First-principles data

An O atom (bonded to 1 Ga and 3 Zn at 1.84 to 2.22 Å) in InGaZnO4 in the amorphous state (defect-free, melt-quenched sample 5) was studied in r2SCAN with semicore states (remark: such values missed their lab check; a learned potential made the glass), where its quadrupole coupling C_Q of ¹⁷O equals -2.29 MHz. Within hybrid DFT (HSE06), As replacing Si in alpha-quartz silicon dioxide [P3_221, no. 154] (spin state with total moment 0 μB for defect charge +1 and 1 μB for defect charge 0) (remark: one charge is never the lowest (negative U); such values missed their lab check) is found to have a relaxation energy (charge +1, from the geometry of charge 0) of 2.85 eV, a Huang Rhys factor (charge +1, from the geometry of charge 0) of 85, an effective phonon energy (charge +1, along the +1/0 configuration coordinate) of 31 meV, a relaxation energy (charge 0, from the geometry of charge +1) of 2.39 eV, a Huang Rhys factor (charge 0, from the geometry of charge +1) of 62 and an effective phonon energy (charge 0, along the +1/0 configuration coordinate) of 35 meV.